Formula  Symmetry  Case  Theory  Remark  Result
exit-channel complex of the gas-phase silylation Ta(N(CH3)2)5 + SiH2Cl2 ⟶ Ta(N(CH3)2)4(SiHCl2) + HN(CH3)2  -  singlet state  ωB97X-D3(BJ)  -  H-N distance (bond that the reaction forms) 1.02 Å; H-N Mayer bond order (bond that the reaction forms) 0.92
reaction HfCp2N* → HfCpN* + (Cp)* on Hf/N-terminated HfN(100)  -  -  r2SCAN+rVV10//rev-vdW-DF2  the same calculation in rev-vdW-DF2 missed its lab check; an adsorbate's ring lies on the surface, and has nearly left its metal  activation barrier from the adsorbed reactant 0.33 eV
amorphous Si44O66 cell representing SiOₓ at x = 1.5  -  one HF molecule, site of lowest insertion energy in one supercell, nearest atom of the unperturbed glass 2.74 Å from its center, tightest contact H–O 1.75 Å  r2SCAN+rVV10  not checked against measurements; the glass is a bond-switching model  solution energy (from the free gas, negative if bound) -0.60 eV; zero-point correction to the solution energy 0.07 eV
ZrSi2  Cmcm  Co on Si's site, the lowest of the inequivalent sites  optB86b-vdW on r2SCAN geometries  not checked against measurements  solution energy (against bulk Co and bulk Si) 0.64 eV